Simulation summary

compound & space group & system & method & result \\
\hline
AlCs$_{2}$F$_{5}$ & P4/mmm & - & PBEsol & Voigt–Reuss–Hill shear modulus 15.59 GPa; Young's modulus (Voigt–Reuss–Hill average) 39.34 GPa; stiffness matrix element C11 48.40 GPa; stiffness matrix element C12 5.80 GPa; stiffness matrix element C13 18.26 GPa; stiffness matrix element C33 80.12 GPa \\
(110) NiSbO$_{2}$ surface & C222$_{1}$ & film 8.8 angstroms in thickness & PBEsol & average nearest-neighbor distance ⟨d$_{NN}$⟩ 1.975 Å; extent of the slab's atomic coordinates along the surface normal 7.147 Å; smallest interatomic separation 1.893 Å \\